Computed values

orthorhombic iodine pentafluoride (IF₅) [Cmc2₁] (at 2 GPa) was studied in G0W0+BSE, where its Eb (lowest direct exciton) equals 2.316 eV, its energy of the first bright exciton equals 6.081 eV and its n_BSE(589 nm) equals 1.565.
Within PET-OMAD-S+D3(BJ) (machine-learned potential), triclinic C₁₈H₁₀Cl₂O₂S₂ [P1̄] (+1.5% uniaxial strain along [100], other dimensions held) is found to have a strain-induced change in total energy of 0.101 meV/atom and a uniaxial stress (tension positive) of 0.190 GPa.